- ErNiSn (Pnma): r²SCAN perceptual lightness L* 72, a* (CIELAB colour) 4, b* value 2, C*_ab 5
- Sr3Ag4Al2 (C2/m): r²SCAN perceptual lightness L* 84, a* (CIELAB colour) -4, b* value 1, C*_ab 4
- La2Rh3Ir (R-3m): r²SCAN perceptual lightness L* 82, a* (CIELAB colour) 3, b* value 8, C*_ab 9
- Ce2ONSe (P3m1): r²SCAN perceptual lightness L* 64, a* (CIELAB colour) -5, b* value 2, C*_ab 5
- La2Pd4AuAl3 (P-4m2): r²SCAN perceptual lightness L* 79, a* (CIELAB colour) 1, b* value 6, C*_ab 6
- Sc3Rh2Al9 (Immm): r²SCAN perceptual lightness L* 78, a* (CIELAB colour) -1, b* value 3, C*_ab 3
- HfZrCoRh (F-43m): r²SCAN perceptual lightness L* 74, a* (CIELAB colour) 3, b* value 5, C*_ab 6
- Mn2Ru (Cmcm): r²SCAN perceptual lightness L* 81, a* (CIELAB colour) 0.00, b* value 1, C*_ab 1
- NbAu8 (I4/mmm): r²SCAN perceptual lightness L* 82, a* (CIELAB colour) 1, b* value 8, C*_ab 9
- Ti2Ta2Nb5 (P-1): r²SCAN perceptual lightness L* 76, a* (CIELAB colour) 4, b* value 0.00, C*_ab 4
- ZrPd2In2 (Pmmn): r²SCAN perceptual lightness L* 77, a* (CIELAB colour) 1, b* value 6, C*_ab 6
- ordered Mg0.5Zn0.5Au (P4/mmm): r²SCAN perceptual lightness L* 92, a* (CIELAB colour) -3, b* value -2, C*_ab 4
- NbNi4Al3 (R-3m): r²SCAN perceptual lightness L* 75, a* (CIELAB colour) 1, b* value 0.00, C*_ab 1
- Hf2Pd3Zn (P4mm): r²SCAN perceptual lightness L* 72, a* (CIELAB colour) -2, b* value 1, C*_ab 2
- Rh2GeBi (Pmc2_1): r²SCAN perceptual lightness L* 78, a* (CIELAB colour) 0.00, b* value 4, C*_ab 4
- AuGeSb2 (I-42d): r2SCAN+rVV10 perceptual lightness L* 70, a* (CIELAB colour) 6, b* value -2, C*_ab 6
- NiPSe4 (C2/m): r2SCAN+rVV10 perceptual lightness L* 69, a* (CIELAB colour) 1, b* value -1, C*_ab 1
- LaPd2CuGa2 (Cmmm): r²SCAN perceptual lightness L* 78, a* (CIELAB colour) 2, b* value 9, C*_ab 9
- Ca2YAu2 (P4/mbm): r²SCAN perceptual lightness L* 84, a* (CIELAB colour) 1, b* value 3, C*_ab 3
- Hf3ZrCo (Cmmm): r²SCAN perceptual lightness L* 79, a* (CIELAB colour) 0.00, b* value 1, C*_ab 1
- CoNi (Pmmn): r²SCAN perceptual lightness L* 87, a* (CIELAB colour) -1, b* value 2, C*_ab 2
- La3Ga2Si4 (C2/m): r²SCAN perceptual lightness L* 76, a* (CIELAB colour) 1, b* value 8, C*_ab 8
- ZrTe (P4/nmm): r2SCAN+rVV10 perceptual lightness L* 71, a* (CIELAB colour) -4, b* value 7, C*_ab 8
- CsCl-type OsSi: r²SCAN perceptual lightness L* 65, a* (CIELAB colour) -4, b* value -9, C*_ab 10